Simulation summary

crystal  symmetry  case  method  E_vac − E_CBM [eV]
geikielite (MgTiO3)  R-3  (10-11)-oriented surface, 4.2 Å thick film  HSE06  1.22